Simulation summary

- CdGeO3 perovskite (space group Pnma): DFT (PBEsol) formation energy per atom -1.47 eV per atom
- tetragonal calcium iron carbide (CaFe2C2) (space group #139): MS2 (remark: doubtful: it includes the strain energy of another functional's geometry) formation energy per atom 0.06 eV per atom
- trigonal magnesium zinc selenide (MgZnSe2) (space group #156): PBEsol+D3 formation energy per atom -0.88 eV per atom
- Ce2O2Cl5 (space group Cmmm): SevenNet-0 (machine-learned potential) formation energy per atom -2.25 eV per atom
- Ba2AlBiO6 (space group Fm-3m): r2SCAN meta-GGA formation energy per atom -2.49 eV per atom
- tetragonal palladium cobalt germanide (PdCo2Ge2) (space group #127): DFT (PBEsol) formation energy per atom -0.28 eV per atom
- monoclinic CdAsI (space group #11): DFT-LDA (remark: doubtful: it includes the strain energy of another functional's geometry) formation energy per atom -0.36 eV per atom
- BeCd3TeS3 (space group Amm2): DFT (PBEsol) formation energy per atom -0.59 eV per atom
- tetragonal gold zinc silicide (Au5Zn4Si) (space group #123): vdW-DF3-opt2 (remark: doubtful: it includes the strain energy of another functional's geometry) formation energy per atom -0.10 eV per atom
- monoclinic Al2B4SbPAs4 (space group #8): r2SCAN+rVV10 formation energy per atom -0.05 eV per atom
- beta-HgS: RPA@r2SCAN formation energy per atom -0.24 eV per atom; vs observed: formation enthalpy = -54 kJ/mol (black, cubic, 298 K)
- SrMgLi2Ga2 (space group P-3m1): r2SCAN meta-GGA formation energy per atom -0.30 eV per atom
- tetragonal intermetallic Ti3Fe4 (space group #139): GAM (remark: doubtful: it includes the strain energy of another functional's geometry) formation energy per atom 0.04 eV per atom
- tetragonal intermetallic Sr2CoPd3Ga4 (space group #115): PET-OMat-S (machine-learned potential) (remark: doubtful: it relaxed to a cell whose proportions differ from the given one's by over 8%) formation energy per atom -0.58 eV per atom
- monoclinic Zr3SnSe2Te6 (space group #10): rev-vdW-DF2 formation energy per atom -0.79 eV per atom
- WVSi3C5 (space group P3m1): r2SCAN meta-GGA formation energy per atom 0.02 eV per atom